{"formula": "a-HfO2 with 6.7 F/nm²", "case": "reaction Hf(NMe2)4 → Hf(NMe2)3* + NMe2* (Hf(NMe2)4 = tetrakis(dimethylamido)hafnium), 1.19 nm² cell", "xc": "HSE06-D3(BJ)//r2SCAN+rVV10", "remark": "r2SCAN+rVV10 missed its lab check on barriers; a lower path may exist; one patch of a glass that a learned potential made; the saddle may be that of another motion; the slab has a lower form", "activation barrier (from the adsorbed state) [eV]": 1.32, "transition-state energy (relative to the separated reactants) [eV]": -1.61}
{"formula": "hydroxylated (-111) surface of monoclinic ZrO2, with 4.5 bridging OH groups per nm²", "case": "reaction C2H5O* + H2O → EtOH + OH* at a full inhibitor layer of ethanol (bound by EtOH + OH* → C2H5O* + H2O; 4.5 per nm²), 1.33 nm² cell", "xc": "r2SCAN+rVV10", "remark": "this method missed its lab check on layers' densities and losses; a lower path may exist", "activation barrier (from the adsorbed state) [eV]": 0.90, "transition-state energy (relative to the separated reactants) [eV]": -0.38}